First-principles data

r2SCAN+rVV10 run on single NbOCl₂ sheet adopting the NbOI₂ crystal structure, in a form with the cell's two metals shifted opposite ways, on its own relaxed lattice (remark: not checked against measurements) finished: ΔE relative to the polar phase = 4.42 meV per 8-atom cell
DFT-PBEsol run on single NbOBr₂ sheet adopting the NbOI₂ crystal structure, at +4% biaxial strain, in a form with the cell's two metals shifted opposite ways, on the polar form's lattice (remark: not checked against measurements) finished: ΔE relative to the polar phase = 17.30 meV per 8-atom cell